First-principles data

Within HSE06, a H–vacancy defect pair (H_{i}–V_{Hf}) in monoclinic HfO2 (total magnetic moment 1 μB for q = -2 and 0 μB for q = -3) (remark: one charge is never the lowest (negative U); the host also self-traps holes; such energies were too low in their lab check) is found to have a vertical emission energy if radiative (hole capture at charge -3) of 0.38 eV and a vertical photoionization energy (hole release from charge -2) of 3.29 eV. Within DD-r2SCAN, Bi substituting for Ga (BiGa) in β-Ga2O3 (Ga sublattice position coordinated by 6 O atoms, mean separation 2.00 Å, total spin magnetization 1 μB (charge state +1), 0 μB (charge state 0)) (remark: the host also self-traps holes; such values missed their lab check) is found to have a vertical emission energy if radiative (hole capture at charge 0) of 1.75 eV and a vertical photoionization energy (hole release from charge +1) of 3.85 eV.